DFT results

1T-HfS$_{2}$ / HSE06+D3 / theoretical E$_{g}$ (direct): 2.66 eV / theoretical electronic band gap E$_{g}$ with SOC included: 1.57 eV / crystal density: 6.32 g/cm3 / formation energy ΔE$_{cp}$ relative to the most competing phases: -80 meV/atom [experimental value: band gap 2.0 eV (indirect), density 6 g/cm³ (hexagonal)]
orthorhombic perovskite CaTiO$_{3}$, wavelength: 589 / HSE06 with independent particles / linear absorption coefficient at a wavelength of 589 nm from HSE06 hybrid-functional bands: 0 per μm / ion-clamped IPA dielectric constant computed on HSE06 bands: 4.63 / V$_{d}$ (HSE06 bands): 21.3 [experimental value: electronic permittivity 6 (300 K)]